First-principles data

Na2AgCuTe2 [P-6m2]
functional: mBEEF
mean electron effective mass: 0.08 m_e

Al5P2AsSb2 [No. 119]
functional: mBEEF
formation energy: -0.50 eV/atom